rSCAN gives Rb2SnClBr5 (I4mm) (remark: doubtful: it includes the strain energy of another functional's geometry) a formation energy of -1.54 eV/atom.